r2SCAN predicts that CoCuNi$_6$ (P4/mmm) has a slope of ln(magnetic moment) vs. ln(volume) of 0.67 and a B of 210 GPa.
r2SCAN gives SrMg2ZnIn (I4mm) a bare Drude plasma energy of 5.96 eV, a minimum unscreened plasma energy over polarizations of 5.89 eV, an energy of the lowest plasmon mode of 10.75 eV, a plasmonic figure of merit −ε′/ε″ at 633 nm of 0.83, an opaque-surface solar absorptance α$_{sol}$ of 32 % and a fraction of daylight transmitted by a 10-nm-thick film of 34 %.
r²SCAN+rVV10 predicts that Cs$_2$P$_2$Se$_6$ (Immm) has a m*$_h$,a of 0.52 m_0, a hole mass parallel to the c-axis of 1.1 m_0 and an effective hole mass parallel to b of 8.1 m_0.
r²SCAN+rVV10 predicts that C$_{16}$H$_9$MnO$_6$ (P-1) has an electron effective mass at 8° from [110] of 1.7 m_0 and an electron effective mass at 13° from [1−10] of 13 m_0.
r2SCAN predicts that Y$_3$Zn (Immm) (remark: metallic, and in good metals electrons carry most of the heat) has a bulk-to-shear modulus ratio of 1.45, a longitudinal sound velocity of 4.32 km s⁻¹, a S-wave velocity V$_S$ of 2.59 km s⁻¹, an average sound speed v$_{avg}$ of 2.86 km s⁻¹, a Θ$_D$ of 282 K and a minimum phonon thermal conductivity of 0.58 W/mK.
r²SCAN+U gives BiBrCu$_6$O$_8$ (Fm-3m) an atomic volume of 12.4 Å³/atom.
r2SCAN gives IrO$_{12}$Sc$_6$ (R-3) a Curie–Weiss temperature of -27 K.
r2SCAN gives Al$_7$Au$_2$Mg$_3$ (R-3m) a gold 5d density of states at the Fermi energy per eV per gold atom of 0.067 and an aluminum 3p density of states at the Fermi energy per eV per aluminum atom of 0.26.